At the vdW-DF-C09 level, V2GeO4F2 in Pnma (remark: doubtful: it includes the strain energy of another functional's geometry) shows an enthalpy of formation of -2.37 eV per atom.
At the DFT-r2SCAN level, SnGe2Te3 in P3m1 shows an enthalpy of formation of -0.10 eV per atom.
According to DFT (LDA), CrSb2 in Pnnm has an enthalpy of formation of 0.16 eV per atom.
According to PBE+D3(BJ), AlB5P6 in P-62m has an enthalpy of formation of 0.12 eV per atom.
According to LAK, HfVCN in R3m (remark: doubtful: it includes the strain energy of another functional's geometry) has an enthalpy of formation of -1.06 eV per atom.
According to SevenNet-0 (machine-learned potential), SnGeSiSe6 in P2 has an enthalpy of formation of -0.14 eV per atom.
According to DFT-PBE, MgCdAlGa3O8 in R3m (remark: doubtful: it includes the strain energy of another functional's geometry) has an enthalpy of formation of -2.05 eV per atom.
At the optB88-vdW level, TiVGe2Si2 in C2 shows an enthalpy of formation of -0.19 eV per atom.
According to DFT-PBE, Cd3HgS3Se in Pm (remark: doubtful: it includes the strain energy of another functional's geometry) has an enthalpy of formation of -0.50 eV per atom.
According to DFT-PBE, Na7AgB4O10 in P1 has an enthalpy of formation of -1.96 eV per atom.
Experimentally, YN (Fm-3m) has a formation enthalpy of -71.5 kcal/mol (fcc, 298 K). According to DFT (LDA), rock-salt YN in Fm-3m has an enthalpy of formation of -2.09 eV per atom.
According to DFT-PBEsol, Pb2InTaO6 in P4/mmm (remark: doubtful: it includes the strain energy of another functional's geometry) has an enthalpy of formation of -1.82 eV per atom.